When the solute Ag on the (111) surface of Ni [Fm-3m] (unreconstructed, with the A step (close-packed, with a square microfacet), on the vicinal (557) surface with terraces 12.0 Å wide, one Ag per 7.3 Å of step, with Ag as an adatom on the terrace, in an fcc hollow) is calculated with RPBE on rescaled PBEsol geometries, the local magnetic moment on Ag is 0.0 μB.
We ran r2SCAN on a substitutional Ag impurity ($\mathrm{Ag_{Zr}}$) in Zr [P6$_3$/mmc] and found that its local magnetic moment on Ag is 0.0 μB, its V$_{rel}$ is -7.8 Å3 and its minimum Ag-Zr distance is 3.15 Å.